First-principles data

compound, symmetry, method, result
monoclinic BaMgVF7, No. 14, r2SCAN+U, field gradient Vzz (Ba) -5.07 ×10²¹ V/m²; field gradient's asymmetry (Ba) 0.79; quadrupole coupling size (Ba) 29.0 MHz; highest NQR line (Ba) 15.9 MHz; field gradient Vzz (Mg) -1.06 ×10²¹ V/m²; field gradient's asymmetry (Mg) 0.87
monoclinic PdInGa3, No. 11, r²SCAN, field gradient Vzz (Pd) -3.96 ×10²¹ V/m²; field gradient's asymmetry (Pd) 0.38; quadrupole coupling size (Pd) 63.1 MHz; highest NQR line (Pd) 18.4 MHz; field gradient Vzz (In) 10.1 ×10²¹ V/m²; field gradient's asymmetry (In) 0.77